With SevenNet-l3i5 (machine-learned potential), we obtain for Cd2S5Se3Te2Zn8 [C2] a highest phonon frequency at q = 0 for the cell used in the calculation of 281.5 1/cm and a CdZn4Se4Te–CdZn4S4Te mixing energy (Imm2 endmembers as reference) of 7.033 meV per atom.

With r2SCAN meta-GGA, we obtain for P substituting for B in NiB [Cmcm] (1 in 12) a substitutional energy of 1.57 eV.

Calculations on In substituting for Pd (site 1 of 5) in NbPd14Zn [P4/mmm] (1 in 28) with GGA-PBEsol yield a substitutional energy of -1.78 eV.

Calculations on a (001)-oriented F2O4Pb2Se surface [C2/c] (8.3 Å film) with GGA-PBEsol yield a computed lowest direct bandgap of 3.637 eV.

With r2SCAN meta-GGA, we obtain for the neutral V_{O} defect (site 3 of 3) in Ba3O7Ta2 [I4/mmm] (24-atom cell, from the pure elements) a formation energy of 6.77 eV.

Calculations on a (010)-oriented La4N2O3 surface [C2/m] (3.7 Å film) with EV93 yield an ionization potential of 2.51 eV.

Calculations on the Al_{Zn} defect in GeO6Sn2Zn [R3] (1 in 4) with DFT-LDA yield a computed HOMO-LUMO gap of 0.000 eV.

With GGA-PBEsol, we obtain for Pd2Pt2Sn [C2/m] (remark: without LO-TO splitting) a maximum zone-center phonon frequency (no LO-TO splitting) of 189 1/cm.

Calculations on a (10-10)-oriented AlNiSc surface [P-62m] (17.7 Å film) with r2SCAN meta-GGA yield a specific surface energy of 1.95 J/m².

Calculations on Ti5NbCo6 [Immm] with r2SCAN+rVV10 yield a density of states N(E) averaged over approximately EF ± 0.4 eV of 0.809 states/eV per atom.

With r2SCAN+D3(BJ), we obtain for Al2Se5 [Cc] a computed band gap Eg of 1.95 eV.

With LAK, we obtain for the Bi_{Se} defect in Ag3AuSe2 [I4_132] (1 in 8) (remark: doubtful: it includes the strain energy of another functional's geometry) a substitutional energy of 1.55 eV.

Calculations on HfS4Se4Sn3 [P3m1] with r2SCAN+D3(BJ) yield a lattice parameter a of 3.727 angstrom and a c of 24.44 angstrom.

Calculations on the (10-10) surface of Pd5Zn [P-62m] (8.2 Å film) with GGA-PBEsol yield a density of states N(E) averaged over approximately EF ± 0.2 eV of 1.659 states/eV per atom.

With r2SCAN meta-GGA, we obtain for the S_{O} defect (site 7 of 8) in AgNb3O8 [Cm] (1 in 24) a substitutional energy of 3.86 eV.

With HSE06 hybrid DFT, we obtain for the neutral V_{Y} defect (next to 3 Si and 3 Te) in SbSi2Te3Y6 [P-1] (36-atom cell, from the pure elements) (remark: doubtful: it includes the strain energy of another functional's geometry) a formation energy of 4.58 eV.